Computed values

the lithium cobalt germanide LiCo6Ge6 [P6/mmm] was studied in r2SCAN, where its density equals 7.99 g/cm³, its energy above competing phases equals 18 meV/atom, its cohesive energy equals 4.21 eV/atom and its states at Fermi level equals 0.35 per eV per atom. As measured, it has a density of 7.67 g/cm³.

GaSbS4 [P2/m] was studied in r²SCAN+rVV10, where its density equals 4.14 g/cm³, its energy above competing phases equals 98 meV/atom and its cohesive energy equals 3.40 eV/atom.

BaSnP [P4/nmm] was studied in r2SCAN, where its density equals 4.86 g/cm³, its energy above competing phases equals 27 meV/atom, its cohesive energy equals 3.76 eV/atom and its states at Fermi level equals 0.35 per eV per atom.

Within r2SCAN, Y2Ni2Hg [Immm] is found to have a density of 8.43 g/cm³, an energy above competing phases of 52 meV/atom, a cohesive energy of 4.04 eV/atom and a states at Fermi level of 0.66 per eV per atom.